When the hydroxylated bixbyite Y2O3(111) surface bearing 3.1 bridging OH/nm², after 1.0 OH/nm² were substituted by Br (1.94 nm² cell) is calculated with r2SCAN+rVV10 (remark: from a provisional projection), the average Y-O back-bond ICOHP before surface modification (bonds that stay intact, surface Y that receives 1 added Br) is -3.66 eV and the average Y-O back-bond ICOHP after surface modification (unbroken bonds, surface Y with 1 added Br) is -3.74 eV.
We ran r2SCAN+rVV10 on S-substituted anatase TiO2(001) (0.8 O per nm² replaced by S, starting from the bare surface) (1.28 nm² cell) (remark: from a provisional projection; the starting surface has a lower form) and found that its average Ti-O back-bond ICOHP before surface modification (bonds that stay intact, surface Ti that receives 1 added S) is -4.46 eV and its average Ti-O back-bond ICOHP after surface modification (unbroken bonds, surface Ti with 1 added S) is -4.61 eV.